r2SCAN run on monoclinic Ru2Ir3 (#11) finished: mean Bader basin volume (Ru) = 12.9 Å³, mean Bader basin volume (Ir) = 14.6 Å³
r2SCAN run on orthorhombic Ag14ZnSb (#38) finished: mean Bader basin volume (Ag) = 17.5 Å³, mean Bader basin volume (Zn) = 14.5 Å³, mean Bader basin volume (Sb) = 21.8 Å³